Computed values

When Ba2TaSnO6 (P4/mmm) (+2.4% biaxial strain in the (100) plane, other dimensions held) is calculated with DFT (PBE), the DOS near E_F (about ±0.2 eV) is 0.090 states/eV per atom.
We ran LDA (VWN) on Zr3Te4 (R-3m) and found that its DOS near E_F (about ±0.2 eV) is 0.762 states/eV per atom.
We ran DFT (r2SCAN) on PbSi3C2Ge2 (Cmm2) (uniaxial [001] strain of -1%) and found that its DOS near E_F (about ±0.2 eV) is 0.254 states/eV per atom, its strain energy is 0.616 meV atom⁻¹ and its uniaxial tensile stress (negative in compression) is -1.243 GPa.
We ran rSCAN on Fe3Co3Ga2C (P4mm) (under 6 GPa) and found that its DOS near E_F (about ±0.2 eV) is 0.581 states/eV per atom, its near-E_F spin polarization is -15.39 % and its maximum spin magnetic moment on a single atom is 2.751 Bohr magnetons.